Simulation summary

We ran HSE06 on the tetragonal La₄Ag₃Cu(110) surface (P4/mmm, #123) (10.5-Å-thick slab) (remark: doubtful: it includes the strain energy of another functional's geometry) and found that its surface energy σ is 0.8 J m⁻².